Simulation summary

With r2SCAN, we obtain for ordered Sr0.5Ca0.5MoO4 (I-4) (remark: doubtful: it includes the strain energy of another functional's geometry) a formation energy of -2.79 eV per atom.
With MACE-MPA-0+D3(BJ) (machine-learned potential), we obtain for Ba2SrSi6N2O12 (P3) a formation energy of -2.91 eV per atom.
With PET-OMAD-S (machine-learned potential), we obtain for TiPtSi2 (P21/m) a formation energy of -0.64 eV per atom.
With MACE-MPA-0 (machine-learned potential), we obtain for CuPt-ordered GaAs0.5Sb0.5 (R3m) a formation energy of -0.22 eV per atom.
With PBE, we obtain for chalcopyrite copper aluminum disulfide a formation energy of -0.82 eV per atom.
Calculations on K3B2Nb3O12 (P-62m) with r2SCAN yield a formation energy of -2.79 eV per atom.
With PET-MAD-S 1.6 (machine-learned potential), we obtain for ordered Ga0.875Al0.125Sb0.125P0.25As0.625 (Pm) a formation energy of -0.44 eV per atom.
Calculations on PdNiGeSi (P21/m) with r2SCAN (remark: doubtful: it includes the strain energy of another functional's geometry) yield a formation energy of -0.40 eV per atom.
With PBE, we obtain for CoNiGeSi (Pmn21) (remark: doubtful: it includes the strain energy of another functional's geometry) a formation energy of -0.38 eV per atom.
With PBE, we obtain for Hf2Sn2Te3SSe4 (P1) a formation energy of -0.51 eV per atom.
Calculations on HfMoN2 (P-6m2) with PBE (remark: doubtful: it includes the strain energy of another functional's geometry) yield a formation energy of -1.01 eV per atom.
Calculations on ordered In0.25Al0.75As (Cc) with PBE+D3(BJ) (remark: doubtful: it includes the strain energy of another functional's geometry) yield a formation energy of -0.34 eV per atom.
Calculations on SrMgO4 (P21/c) with PBEsol yield a formation energy of -1.81 eV per atom.
With MACE-MPA-0 (machine-learned potential), we obtain for Sc3Al2InN6 (C2/m) a formation energy of -1.27 eV per atom.
With PBE+D3(BJ), we obtain for TaMo3S6Se2 (Pm) a formation energy of -0.94 eV per atom.
Calculations on a sheet of Bi3SbSe6 with PBEsol yield a formation energy of -0.33 eV per atom.